First-principles data

Crystal	Symmetry	System	Functional	Computed E_gap [eV]
BaZn2Sb2	P4/nmm	(100) surface, 12.6 Å film	LDA	0.00